1. Al₂WO₆ (112̄0) (P3̄1m, No. 162), 9.5 Å thick: DFT-PBEsol electron affinity 5.05 eV
2. Ga₂Si₂O₇ (P2₁/c, No. 14): DFT-PBEsol calculated band gap 3.78 eV